Calculated properties

According to GGA-PBEsol, a neutral missing N atom (VN) (site 3 of 8) in InGa₆AlN₈ (space group P3m1) (48 atoms per supercell) (remark: doubtful) has a net magnetic moment of the simulation cell (spin only) of 0.424 Bohr magnetons and a maximum site-projected spin moment of 0.021 Bohr magnetons. According to HSE, InAl₄P₂As₃ (space group Cm) has a smallest interatomic separation of 2.359 Å. At the GGA-PBEsol level, the (010) surface of Co4PdNi3 (space group C2/m) (3.8 Å film) shows a specific surface energy of 2.59 J/m2. According to GGA-PBEsol, Ag-site Co (CoAg) in Ag₂IrF₆ (space group P3̄1m) (substitution level 1/6) has a DOS within ~0.4 eV of EF of 0.638 states/eV per atom, a spin polarisation near the Fermi level of -43.98 %, a net magnetic moment of the simulation cell (spin only) of 4.998 Bohr magnetons and a maximum site-projected spin moment of 2.631 Bohr magnetons.